Calculated properties

At the HSE level, PdPtF6 (R-3) (-1% uniaxial strain along [0001]) (remark: doubtful: it relaxed to a cell whose proportions differ from the given one's by over 8%) shows a density of states within about 0.2 eV of the Fermi level of 0.553 states/eV per atom, an energy relative to the unstrained cell of 0.152 meV/atom and a uniaxial stress, positive in tension of -0.316 GPa.